Calculated properties

| Crystal | Space group | Case | Functional | Formation energy [eV atom⁻¹] |
|---|---|---|---|---|
| Li3IrPd2 | P-6m2 | - | DFT (PBEsol) | -0.32 |
| Pt$_4$SiH$_2$ | I4/mmm, tetragonal | - | DFT (r2SCAN) | -0.32 |
| titanium cobalt silicide (TiCo$_2$Si$_2$) | I4/mmm, tetragonal | - | DFT (r2SCAN) | -0.54 |
| lithium iron silicide (LiFeSi) | Pmmn, orthorhombic | no spin | DFT (r2SCAN) | -0.02 |